rock-salt InN (Fm-3m), neutral H interstitial, 32-atom cell / LDA / electronic DOS in a window of about ±0.4 eV centered on the Fermi energy 0.052 states/eV per atom
thenardite (disodium sulfate), (010) facet, 9.8 Å film / rSCAN (remark: doubtful: it includes the strain energy of another functional's geometry) / surface energy γ 0.5 J m-2
FeCo$_{2}$Pt intermetallic (C2/m), (010) facet, 6.4 Å film / LDA / average nearest-neighbor distance ⟨d$_{NN}$⟩ 2.392 Å / distance between the top and bottom atomic planes of the slab 5.155 Å / shortest interatomic distance 2.318 Å
NiGe (nickel monogermanide), (001) thin film, about 12 Å thick, with Al for the outermost Ge / GGA-PBEsol / vacuum work function 4.0 eV
ScGaGeSiO$_{7}$ (P1) / r²SCAN / K$_{0}$ 157 GPa
Zr3Cd (Pm-3m), (111) surface, 10.1 Å film / GGA-PBEsol / calculated band gap 0.0 eV
yttrium scandium nitride YScN$_{2}$ (C2/m), (010) facet, 5.0 Å film / GGA-PBEsol / electron affinity χ 2.9 eV
GaAs (gallium monoarsenide), (110) thin film, about 8 Å thick, with Sb for the outermost As / r²SCAN / electron affinity χ 3.9 eV